Compound	Case	Theory	Remark	Nuclear quadrupole coupling constant C_Q of ¹⁷O [MHz]
low-density amorphous InGaZnO4 (4.75 g/cm³)	O atom (bonded to 2 In, 1 Ga and 1 Zn; 3.27 Å from the defect) at an O vacancy (charge +2; the missing O was bonded to 1 In, 1 Ga and 1 Zn; nearest metals Zn at 1.7 Å, In at 2.3 Å, Ga at 2.3 Å, Ga at 3.3 Å and Zn at 3.5 Å)	LAK on r2SCAN geometries	such values missed their lab check; a learned potential made the glass; the sign means little, as η is near 1	2.45